Compound; System; Theory; Remark; Shift of the vacuum level by the adsorbate (relative to the adsorbate-free surface) [eV]
bare (0001) surface of α-Al2O3; intact adsorbed NMe3, adsorbed at an areal density of 0.73/nm²; r2SCAN on r2SCAN+rVV10 geometries; -; -0.67
bare a-InGaZnO4; intact adsorbed HCOOH, adsorbed at an areal density of 0.86/nm²; r2SCAN on r2SCAN+rVV10 geometries; "one small patch, and a learned potential made the glass; at best metastable, as a reacted form is lower"; -0.47
hydroxylated monoclinic HfO2(-111), with 2.3 terminal OH and 2.3 bridging OH per nm²; adsorbed product of the step O-H* + (O)2Hf(NEtMe)2* → (O)3Hf(NEtMe)* + HNEtMe (earlier: Hf(NEtMe)4 binds at O-H and loses NEtMe as HNEtMe, then the grafted group loses NEtMe as HNEtMe to another O-H), coverage 0.76 per nm²; r2SCAN on r2SCAN+rVV10 geometries; the product may have lower forms; -0.39
alpha-quartz SiO2(0001) bearing 9.7 geminal silanol groups per square nanometer; intact adsorbed AlMe3, adsorbed at an areal density of 0.70/nm²; r2SCAN on r2SCAN+rVV10 geometries; -; 0.32
bare AlN (10-10) substrate; reacted H2O2 (split into O2 (on Al) and 2 × H (on N)), adsorbed at an areal density of 1.08/nm²; r2SCAN on r2SCAN+rVV10 geometries; other products may be lower; 0.81
Si(100)-(2×1) with every dimer capped by one NH2 and one H, the NH2 groups aligned on one side of the row; adsorbed product of the step N-H* + SiMe3(NMe2) → N-SiMe3* + HNMe2, adsorbed at an areal density of 0.85/nm²; r2SCAN on r2SCAN+rVV10 geometries; the product may have lower forms; -0.11
β-Si3N4(0001) with 6.0 Si-H and 6.0 NH per nm²; reacted atomic O (turned into OH (with H from the slab, on Si)), coverage 0.67 per nm²; r2SCAN on r2SCAN+rVV10 geometries; other products may be lower; 0.21